Simulation summary

When a Si dangling bond (backed by two Si and one O) with As in place of the Si near the interface of SiO2 on Si0.75Ge0.25(001) strained to Si (distance from interface 2 into the Si0.75Ge0.25: 0.8 Å) is calculated with r²SCAN (remark: one site in one model; not checked against measurements), the passivation reaction energy (negative if exothermic) exchanging atoms with grey As and Si (Fermi level at mid-gap of Si0.75Ge0.25) is 0.06 eV.